DFT results

According to LAK on r2SCAN geometries, a Ga atom (bonded to 4 O; 2.93 Å from the defect) at interstitial H (charge -1; as H on metal; nearest metals Zn at 1.6 Å, Ga at 2.0 Å, Zn at 2.2 Å, Zn at 2.8 Å and Ga at 2.9 Å) in amorphous InGaZnO4 (cooled at 3 K/ps) (remark: such values missed their lab check; a learned potential made the glass; usually not the lowest form at this charge) has a quadrupole coupling C_Q of ⁷¹Ga of -13.6 MHz.